Formula, Space group, System, Theory, Remark, Result
cobalt, "Fm-3m, No. 225", "interstitial-interstitial N–O complex, 108-site supercell, 4.30 Å apart, sharing no host neighbours, N beside 6 Co, O beside 6 Co", PBEsol on rescaled r²SCAN geometries, not checked against measurements, binding energy of the complex (positive if association is favoured) -0.048 eV
"Br-adsorbed Ir(100) (θ = 10.2 Br/nm², initially adsorbate-free surface)", -, "reaction HBr(g) → Br(surface) + 1/2 H2(g), 1.18 nm² cell", rev-vdW-DF2//r²SCAN+rVV10, r2SCAN+rVV10 missed its lab check, mean reaction energy between zero coverage and this coverage -1.00 eV
rock-salt magnesium oxide, -, "Na_Mg–V_Mg center, charge 0, spin 3/2, about Cs symmetry, nucleus: O with 5 Mg at 2.04 to 2.08 Å, 3.05 Å from the atom with the most spin, mean of 2 alike", HSE06, -, isotropic ¹⁷O hyperfine constant A_iso -4.58 MHz; ¹⁷O dipolar hyperfine coupling T (A∥ = a_iso + 2T) -4.70 MHz; CQ(¹⁷O) -0.93 MHz; quadrupolar asymmetry parameter ηQ 0.85; atomic spin population (Voronoi partitioning) 0.111 electrons; site-projected net spin of s character (PAW sphere) 0.003 electrons
reactant complex of the gas-phase protolysis Co(tmeda)Cl2 + HN(CH3)2 → Co(N(CH3)2)(tmeda)Cl + HCl, -, quartet; tmeda: tetramethylethylenediamine, ωB97X-D3(BJ), -, "entropy minus the summed entropies of the isolated reactants, all at 1 bar and 298 K -181.7 J/(mol K); overall charge on the first reactant's atoms by Hirshfeld (stockholder) partitioning -0.16 e; excess of spin-up over spin-down electrons on the first reactant's atoms 2.93"
α-cristobalite SiO2(101) surface with a single-silanol density of 4.9 nm⁻², -, "reaction O-AlMeCl* + H2O + H2O → O-AlCl(OH)* + CH4 + H2O (co-reactant's ligand exchange; following O-H* + AlMe2Cl → O-AlMeCl* + CH4; the grafted Al is bonded to one O and one OH of the surface), 1.63 nm² cell", HSE06-D3(BJ)//r²SCAN+rVV10, "r2SCAN+rVV10 missed its lab check on barriers; the path ends above the lowest product, and the step's own rise may be far lower", "overall activation energy, largest rise from any state to a later one, with desorption included 1.71 eV"
IGZO, "P2/m, No. 10", "Sn_Ga–V_Zn center, with its cations ordered, net spin 1 μB at charge 0 and 0 μB at charge -1", HISS, one charge is never the lowest (negative U); such values missed their lab check, "E_rel (q = 0, from the q = -1 geometry) 1.19 eV; SHR in charge state 0, from the geometry of charge state -1 34; effective vibrational energy ħΩ of the charge 0 state along the 0/-1 configuration coordinate 30 meV; E_rel (q = -1, from the q = 0 geometry) 1.32 eV; SHR in charge state -1, from the geometry of charge state 0 34; effective vibrational energy ħΩ of the charge -1 state along the 0/-1 configuration coordinate 35 meV"
tungsten disilicide, "I4/mmm, No. 139", "vacancy-assisted calcium migration, on Si's site, paired with a vacancy of Si", PBEsol on r²SCAN geometries, the same calculation in r2SCAN missed its lab check; may not be converged with the cell's size, diffusion activation energy at constant vacancy concentration 0.49 eV
"(Nd, Al) co-substituted perovskite BaTiO3 (2 Nd on Ba sites and 2 Al on Ti sites per 8 formula units)", -, "one quasi-random cell, stress-free, space group Cm, pseudocubic axes a ≤ b ≤ c", PBEsol, not checked against measurements, lattice parameter along the a axis 3.916 angstrom; b-axis lattice constant 3.931 angstrom; lattice parameter c 3.931 angstrom; cell volume divided by the number of formula units 60.52 Å³; avg. ∠M–X–M (X = anion linking MX₆ octahedra) 174.8 deg; largest departure of a unit-cell angle from 90° 0.1 deg